Crystal	Case	Method	Remark	Metal-oxygen chain-axis lattice constant [angstrom]	Lattice constant along the halogen-bridged axis [angstrom]	Distance between the top and bottom atomic planes [angstrom]	Metal dimerisation, long minus short metal-metal distance across the halogen bridges [angstrom]	2D in-plane polarisation [pC/m]	Metal-ion effective charge averaged over its polar off-centering [e]
an NbOI2-type monolayer of NbOI2	at +4% strain along the halogen-bridged axis with the other axis held, relaxed from a polar start	r2SCAN+rVV10	not checked against measurements	3.894	7.812	4.52	1.322	106	9.6